Simulation summary

| compound | system | method | remark | result |
|---|---|---|---|---|
| substitutional Cl at the O site in a-InGaZnO with In:Ga:Zn = 2:2:1 | O site originally coordinated by four In atoms at 2.21, 2.23, 2.29 and 2.44 Å | DD-PBE0 | a learned potential made the glass; not checked against measurements; one site in one model | (+1/-1) charge transition level below the CBM -0.24 eV |
| Hf0.5Zr0.5O2 (polar orthorhombic Pca2₁) doped with Ga on 6.25% of the cation sublattice and charge-balanced by vacancies on 1.56% of O sites | (111) film, +1% biaxial strain, one Hf15Zr15Ga2O63 SQS, lowest-barrier unconstrained switching path found, 32 f.u. | r2SCAN+rVV10 | - | VTS per cation 33.77 Å3; calculated bandgap energy (at the transition state) 4.13 eV |